DFT results

aqueous conversion of [Ti(H2PO4)2(OH)3(H2O)]⁻ (octahedral, singlet, ligand bound by 2 phosphoryl O, protonated at phosphoryl O ×4) to [Ti(HPO4)(H2PO4)(OH)2(H2O)]⁻ (octahedral, singlet, ligand bound by 3 phosphoryl O, protonated at phosphoryl O ×3), balanced by liquid water; ligand, in any protonation state: phosphate by r2SCAN-D4/SMD//B3LYP-D4 with no outer waters (remark: not checked against measurements) -> ΔG° at 25 °C -4.8 kJ mol⁻¹
gaseous Si(CH3)2(N(CH3)2)(NH2) by ωB97X-D3(BJ) -> net dipole moment 0.47 D
(100) facet of HfF$_4$, ligand transfer F* + HI → I* + HF, which hands I to a top Hf atom (originally bonded to 6 F), lateral cell area of 1.52 nm² by r2SCAN+rVV10 (remark: not checked against measurements) -> E$_{ads}$ before reaction (negative = bound) -0.67 eV, energy change of reaction, separated reactants to products after desorption 0.39 eV, reaction energy from the separated reactants to the adsorbed products, before desorption -0.17 eV, E$_{des}$ of the gaseous product 0.56 eV
reaction Mo(Cp)* → Mo(cyclo[CCHCHCHCH])* + H* on Mo/Si-terminated tetragonal MoSi2(110) by harmonic transition-state theory on optB88-vdW//rev-vdW-DF2 (remark: the same calculation in rev-vdW-DF2 missed its lab check on barriers) -> log10 of the forward rate constant in s⁻¹ at 200 °C 3.8, log10 of the forward rate constant in s⁻¹ at 300 °C 5.2, log10 of the forward rate constant in s⁻¹ at 400 °C 6.2, base-10 logarithm of the per-site reverse rate constant in s⁻¹ at 300 °C and unit coverages 8.0
amorphous InGaZnO4 (cooled at 3 K/ps), O atom (bonded to 2 Ga and 1 Zn; 2.46 Å from the defect) at interstitial H (charge -1; as H on metal; nearest metals Zn at 1.6 Å, Ga at 1.7 Å, Zn at 3.0 Å, Ga at 3.2 Å and In at 3.3 Å) by r2SCAN (remark: not checked against measurements; a learned potential made the glass; usually not the lowest form at this charge; without the cell's charged background, about 0.2 eV higher per unit of positive charge; with the core hole its sign may differ) -> initial-state ΔBE(O 1s) vs. the O mean in the defect-free film -0.20 eV, initial-state ΔBE(O 1s) vs. the same atom without the defect -0.24 eV
solid Ti(C6H10NO2)2(OtBu)2 (C6H10NO2 has SMILES CC([O-])=CC(=O)N(C)C), molecular crystal, space group C2/c, 2 formula units per primitive cell by rev-vdW-DF2 -> wavenumber of the lowest-lying optical phonon at the Brillouin zone center 25 1/cm
Rh(acac)(CO)$_2$ on the Zn-precovered Rh(111) slab, 15.9 Zn nm⁻², 1.57 nm² cell, acac: acetylacetonate by r2SCAN+rVV10//rev-vdW-DF2 (remark: the same calculation in rev-vdW-DF2 missed its lab check on clean surfaces; the slab's lower magnetic state isn't used; it binds differently on the clean surface) -> change in adsorption energy relative to the clean surface (positive = weaker binding) 2.81 eV
Mo-O bond breaking by H2O in the water-solvated MoO$_2$(OH)-OMoO$_2$OH cluster model of MoO$_3$, neat H₂O, hydrolytic route, 3 added explicit H₂O by ωB97M-V/SMD//B3LYP-D4 (remark: this method missed its lab check; the change with temperature is unreliable; the metal has fewer neighbors than in many solids, so may react far more easily than its film; the metal may hold too few waters; ωB97M-V's barriers on metals are below measured ones; forms with a further bridge, which can be much lower, were left out) -> ΔG‡(80 °C, largest rise from reactants or any earlier minimum) 36.4 kJ mol⁻¹, log10 of the Eyring rate constant per bond (s⁻¹) in pure water at 80 °C 7.5, ΔG‡(160 °C, largest rise from reactants or any earlier minimum) 51.8 kJ mol⁻¹, log10 of the Eyring rate constant per bond (s⁻¹) in pure water at 160 °C 6.7
amorphous In-Ga oxide (In:Ga = 2:1), In atom (bonded to 6 O at 2.05 to 2.32 Å), defect-free, quenched sample 6 by LAK on r2SCAN geometries (remark: such values missed their lab check, which had only other elements; a learned potential made the glass; the sign means little, as η is near 1) -> C_Q (e²qQ/h) of ¹¹⁵In 283 MHz
magnesium aluminum oxide spinel (Fd$\bar{3}$m, no. 227), $\mathrm{K_{Mg}}$ by r2SCAN with HSE06 band edges + a polaron self-interaction correction (remark: this method missed its lab check on levels) -> no-phonon line energy for electron trapping by the defect in charge state 0 4.73 eV, lattice relaxation energy for electron capture by the 0 charge state 1.34 eV, mean phonon energy ħω for electron capture at q = 0 80 meV, lower bound on the Huang–Rhys factor S for electron capture in charge state 0 16.6, classical energy barrier to non-radiative electron capture by the defect in charge state 0 2.16 eV, emission FWHM at 300 K for electron capture in charge state 0 0.81 eV
reactant complex of the gas-phase abstraction Al(CH3CH(CH3)O)(CH3)2 + H → Al(CH3CH(CH3)O)(CH2)(CH3) + H2, multiplicity = 2 by ωB97M-V//ωB97X-D3(BJ) (remark: not checked against measurements) -> enthalpy minus the summed enthalpies of the isolated reactants, all at 298 K -28.5 kJ mol⁻¹
interstitial O near the interface of amorphous HfO2 on amorphous In2O3, 5.0 Å into the amorphous In2O3 from interface 2, bonded to 2 In + 1 O at charge +2, bonded to 3 In at charge -2 by HSE06 (remark: one site in one model; shallow levels aren't counted; includes a wider rearrangement of the stack; the defect moves or rebonds away from this site; its depth differs with its charge) -> stable charge state at the a-In$_2$O$_3$ VBM 2 e, stable charge q with the Fermi energy at the amorphous In$_2$O$_3$ conduction-band edge 0.00 e